Simulation summary

loss of one H atom from adsorbed CCHO to the Ru(10-15) surface, leaving CCO* and H*; harmonic transition-state theory on RPBE//rev-vdW-DF2; log10 k_fwd (s⁻¹) at 200 °C: 7.0; log10 k_fwd (s⁻¹) at 300 °C: 8.2; log10 k_fwd (s⁻¹) at 400 °C: 8.9; log10 kb (s⁻¹ per site, unit coverages) at 300 °C: 6.5